formula, case, method, distance between the Pt and F atoms whose bond is broken in the reaction [Å], MBO of the Pt–F bond that breaks in the reaction, distance between the B and H atoms whose bond is broken in the reaction [Å], MBO of the B–H bond that breaks in the reaction, d(Pt–H) for the bond formed by the reaction [Å], Mayer bond order (MBO) of the Pt–H bond created during the reaction
product complex (PC) for the ligand exchange PtH2F4(g) + BH3(g) → PtH3F3(g) + BH2F(g), multiplicity: singlet, ωB97X-D3(BJ), 2.12, 0.24, 2.09, 0.12, 1.55, 0.80